| Crystal | System | Functional | Remark | Transition level above valence band of InP (+1/0) [eV] | Transition level below conduction band of InP (+1/0) [eV] | Transition level above valence band of amorphous Al2O3 (+1/0) [eV] | Transition level below conduction band of amorphous Al2O3 (+1/0) [eV] |
|---|---|---|---|---|---|---|---|
| H_i near the Al$_2$O$_3$/InP(001) interface with In termination | 1.7 Å into the InP from interface 2, the lower cation-terminated (001) face of InP against Al2O3, bonded to 1 P at charge +1, bonded to 1 P at charge -1 | HSE | one site in one model; one charge is only metastable; this method missed its lab check | 1.52 | -0.20 | 2.81 | 2.62 |